First-principles data

formula & symmetry & theory & N(E) within ~0.4 eV of EF [states/eV per atom] \\
\hline
orthorhombic intermetallic Nb₁₃W₃ & Amm2 & PBEsol & 1.146 \\